First-principles data

crystal & case & method & remark & result \\
\hline
Mo(110) (clean surface) & reaction Mo(PhEt)2 → Mo(PhEt)* + PhEt* (Mo(PhEt)2 = bis(ethylbenzene)molybdenum) at a full inhibitor layer of pyridine (bound by pyridine → C5H4N* + ½ H2; 4.6 per nm²), A = 1.54 nm² per cell & optB88-vdW//r²SCAN+rVV10 & not checked against measurements; a structure isn't fully relaxed; a surface atom is drawn up, over an unknown barrier; from a constrained structure, not a true saddle & ΔE$_{TS}$ (vs. separated reactants) 5.94 eV; activation barrier from the adsorbed state 6.92 eV; change in transition-state energy on inhibition, inhibited minus uninhibited, most favourable site on each surface 8.87 eV \\
Ru(0001) (clean surface) & reaction Ta(NtBu)(NMe2)3 → C10H26N4Ta* + H* (by C-H scission; Ta(NtBu)(NMe2)3 = (tert-butylimido)tris(dimethylamido)tantalum) at a full inhibitor layer of (dimethylamino)trimethylsilane (bound by SiMe3(NMe2) → SiC5H14N* + ½ H2; 1.9 per nm²), A = 1.57 nm² per cell & r²SCAN+rVV10 & not checked against measurements; an unconfirmed saddle; the inhibitors move aside, over an unknown barrier & ΔE$_{TS}$ (vs. separated reactants) 0.66 eV; activation barrier from the adsorbed state 0.99 eV; change in transition-state energy on inhibition, inhibited minus uninhibited, most favourable site on each surface 4.25 eV \\
amorphous SiO2 with 4.1 OH per nm² & reaction [C2H3O2]* + MoO2Cl2 → Cl* + [C2H3O2]MoO2Cl at a full inhibitor layer of acetic acid (bound by AcOH + OH* → C2H3O2* + H2O; 3.4 per nm²), 1.45 nm² cell & r²SCAN+rVV10 & not checked against measurements; a higher saddle may lie on the way; an unconfirmed saddle; one patch of a glass that a learned potential made; the slab has a lower form & ΔE$_{TS}$ (vs. separated reactants) 0.71 eV; activation barrier from the adsorbed state 1.52 eV \\
amorphous MgSiO3 & reaction Mg-O + H2O → Mg-OH + H-O of one molecule with one Mg-O bond, at one 1.91 Å bond picked for a low transition state, with the attacked Mg bonded to 5 O, and the leaving O to 1 Si and 2 Mg at angles of 88° and 170° to the bond & rev-vdW-DF2 on r²SCAN+rVV10 geometries & barely checked against measurements; a learned potential made the glass; other bonds change too; probably about 0.2 eV too low, to judge by coupled cluster on molecules; the search is unsure in glasses with a metal; the attacked bond doesn't fully break & energy of the activated complex relative to the free gas and the bare glass -0.82 eV \\
amorphous HfO$_2$ with 6.7 OH/nm² & reaction [C6H6N]* + HfCp2Cl2 → Cl* + [C6H6N]Hf(C5H5)2Cl (HfCp2Cl2 = dichlorobis(cyclopentadienyl)hafnium) at a full inhibitor layer of aniline (bound by aniline + OH* → C6H6N* + H2O; 4.2 per nm²), less one molecule per cell,, A = 1.19 nm² per cell & ωB97M-V//r²SCAN+rVV10 & not checked against measurements; from a constrained structure, not a true saddle; one patch of a glass that a learned potential made & ΔE$_{TS}$ (vs. separated reactants) 0.90 eV; activation barrier from the adsorbed state 2.00 eV \\
bare TiN(100) & reaction RuO4 → RuO4* (between the inhibitors) at a full inhibitor layer of benzotriazole (bound by benzotriazole → C6H4N3* + ½ H2; 5.0 per nm²), 1.78 nm² cell & optB88-vdW//r²SCAN+rVV10 & not checked against measurements; the top may be a constrained point on the way into the layer & ΔE$_{TS}$ (vs. separated reactants) 2.37 eV \\
amorphous Si$_3$N$_4$ with 4.3 NH$_2$ and 4.3 NH per 100 Å² of surface & reaction [C4H7O2]* + HfCl4 → Cl* + [C4H7O2]HfCl3 at a full inhibitor layer of butanoic acid (bound by nPrCOOH + NH2* → C4H7O2* + NH3; 4.3 per nm²), A = 1.16 nm² per cell & HSE06-D3(BJ)//r²SCAN+rVV10 & not checked against measurements; a higher saddle may lie on the way; an unconfirmed saddle; its edge-sharing tetrahedra may be unusually reactive; one patch of a glass that a learned potential made; the slab has a lower form & ΔE$_{TS}$ (vs. separated reactants) 1.81 eV; activation barrier from the adsorbed state 3.13 eV \\
phosphosilicate glass with one P to eight Si (modelled as Si32P4O74) & reaction P-O + HCl → P-Cl + H-O of one molecule with one P-O bond, at one 1.58 Å bond picked for a low product, with the attacked P bonded to 4 O, and the leaving O to 1 P and 1 Si at an angle of 143° to the bond & r²SCAN+rVV10 & barely checked against measurements; the glass is a bond-switching model; probably about 0.2 eV too low, to judge by coupled cluster on molecules & energy of the activated complex relative to the free gas and the bare glass 2.56 eV; activation barrier ΔE‡ referenced to the molecule's most stable precursor state at the bond 2.73 eV \\
amorphous Al$_2$O$_3$ with 7.2 OH/nm² & reaction Ru(tmm)(CO)3 → Ru(tmm)(CO)2* + CO (Ru(tmm)(CO)3 = tricarbonyl(trimethylenemethane)ruthenium) at a full inhibitor layer of acetylacetone (enol) (bound by Hacac + OH* → C5H7O2* + H2O; 3.6 per nm²), less one molecule per cell,, A = 1.11 nm² per cell & r²SCAN+rVV10 & not checked against measurements; an unconfirmed saddle; one patch of a glass that a learned potential made; the slab has a lower form & ΔE$_{TS}$ (vs. separated reactants) 1.69 eV; activation barrier from the adsorbed state 2.15 eV; change in transition-state energy on inhibition, inhibited minus uninhibited, most favourable site on each surface 0.90 eV \\
W(110) (clean surface) & reaction Hf(NMe2)4 → C8H23HfN4* + H* (by C-H scission; Hf(NMe2)4 = tetrakis(dimethylamido)hafnium) at a full inhibitor layer of chlorotrimethylsilane (bound by SiMe3Cl → SiC3H9* + Cl*; 2.0 per nm²), A = 1.48 nm² per cell & optB88-vdW//r²SCAN+rVV10 & not checked against measurements; the inhibitors move aside, over an unknown barrier & ΔE$_{TS}$ (vs. separated reactants) -0.13 eV; activation barrier from the adsorbed state 1.00 eV; change in transition-state energy on inhibition, inhibited minus uninhibited, most favourable site on each surface 2.79 eV \\
Cu(111) (clean surface) & reaction [C4H9S]* + HfI4 → I* + [C4H9S]HfI3 at a full inhibitor layer of butanethiol (bound by BuSH → C4H9S* + ½ H2; 6.1 per nm²), less one molecule per cell,, A = 1.48 nm² per cell & r²SCAN+rVV10 & not checked against measurements; from a constrained structure, not a true saddle & ΔE$_{TS}$ (vs. separated reactants) 0.70 eV; activation barrier from the adsorbed state 1.36 eV \\
amorphous Ta$_2$O$_5$ with 4.7 OH/nm² & reaction [C6H5N]H* + Hf(NMe2)4 → [C6H5N]Hf(NMe2)3* + HNMe2 (Hf(NMe2)4 = tetrakis(dimethylamido)hafnium) at a full inhibitor layer of aniline (bound by aniline + OH* → C6H6N* + H2O; 3.9 per nm²), less one molecule per cell,, A = 1.27 nm² per cell & optB88-vdW//r²SCAN+rVV10 & not checked against measurements; from a constrained structure, not a true saddle; one patch of a glass that a learned potential made; the slab has a lower form; the true top may be higher & ΔE$_{TS}$ (vs. separated reactants) -0.43 eV; activation barrier from the adsorbed state 0.57 eV \\
amorphous TiO$_2$ with 4.1 OH/nm² & reaction O-H* + MoO2Cl2 → O-MoO2Cl* + HCl at a full inhibitor layer of butanethiol (bound by BuSH + OH* → C4H9S* + H2O; 2.7 per nm²), A = 1.46 nm² per cell & ωB97M-V//r²SCAN+rVV10 & not checked against measurements; an unconfirmed saddle; one patch of a glass that a learned potential made & ΔE$_{TS}$ (vs. separated reactants) -0.57 eV; activation barrier from the adsorbed state 0.80 eV; change in transition-state energy on inhibition, inhibited minus uninhibited, most favourable site on each surface 0.21 eV \\
H-terminated Si(100)-(2×1), one H per surface dimer atom & reaction Si-H* + Ru(cymene)(chd) → Si-Ru(cymene)(chd·H)* (Ru(cymene)(chd) = (1,3-cyclohexadiene)(p-cymene)ruthenium), A = 1.18 nm² per cell & HSE06-D3(BJ)//r²SCAN+rVV10 & r2SCAN+rVV10 missed its lab check on barriers; a lower path may exist; the saddle covers only part of the step & ΔE$_{TS}$ (vs. separated reactants) 0.70 eV \\
bare TiSi$_2$(001) in the C54 phase & reaction Ru(cymene)(chd) → Ru(chd)* + cymene* (Ru(cymene)(chd) = (1,3-cyclohexadiene)(p-cymene)ruthenium), A = 1.57 nm² per cell & r²SCAN+rVV10 & this method missed its lab check on barriers; a higher saddle may lie on the way; a lower path may exist; other bonds change too; the saddle covers only part of the step; the saddle may be that of another motion; the slab has a lower form & ΔE$_{TS}$ (vs. separated reactants) -2.11 eV \\
Pt(111) (clean surface) & reaction Ru(tmm)(CO)3 → Ru(tmm)(CO)2* + CO* (Ru(tmm)(CO)3 = tricarbonyl(trimethylenemethane)ruthenium) at a full inhibitor layer of aniline (bound by aniline → aniline*; 1.8 per nm²), A = 1.67 nm² per cell & r²SCAN+rVV10 & not checked against measurements; the inhibitors move aside, over an unknown barrier; the top may be a constrained point on the way into the layer & ΔE$_{TS}$ (vs. separated reactants) -0.32 eV; change in transition-state energy on inhibition, inhibited minus uninhibited, most favourable site on each surface 3.38 eV \\